Computed values

Compound & System & Method & Remark & Result \\
\hline
Si(001)-(2×1) with all other surface sites capped by H & reaction Si3H8(g) → Si2H5* + SiH3* (dissociative adsorption) at the two atoms of one dimer (bare Si and bare Si), surface cell area 2.36 nm² & RPBE//r2SCAN+rVV10 & not checked against measurements & adsorption energy before reaction, E(adsorbed) − E(separated) 0.19 eV; reaction energy with the separated reactants as the zero of energy, to the product -1.72 eV \\
Ir(111), with a quarter layer of O in fcc hollows (2×2) & etch step HCl(g) → Cl (on 1 Ir) + H (on 1 O) (HCl splitting its H-Cl bond, starting over Ir and O), surface unit cell of 1.02 nm² & RPBE//r2SCAN+rVV10 & not checked against measurements & E$_{ads}$ of the reactant prior to reaction (more negative = stronger binding) 0.09 eV; reaction energy with the separated reactants as the zero of energy -0.48 eV \\
clean 2-layer Ge/Si(001)-2×1 & reaction AsH3(g) → AsH2* + H* (dissociative adsorption) at the two atoms of one dimer (bare Ge and bare Ge), surface cell area 2.36 nm² & RPBE//r2SCAN+rVV10 & not checked against measurements & adsorption energy before reaction, E(adsorbed) − E(separated) -0.18 eV; reaction energy with the separated reactants as the zero of energy, to the product -0.95 eV \\
α-cristobalite SiO2(101) with 4.9 single silanols per nm² & etch step (*O)SiF3 + COF2(g) → *OCOF + SiF4(g) (COF2 breaking the last Si-O back bond; once the site has reacted with 2 HF), 1.63 nm² cell & HSE06-D3(BJ)//r2SCAN+rVV10 & not checked against measurements & E$_{ads}$ = E(surface + reactant) − E(surface) − E(reactant) -0.32 eV; ΣE(isolated products) − ΣE(isolated reactants) -0.22 eV; overall reaction energy at the best site identified (reactants and products both separated) -0.32 eV; adsorbed product complex energy with respect to the isolated reactants -0.42 eV; desorption energy of the gas-phase product 0.20 eV \\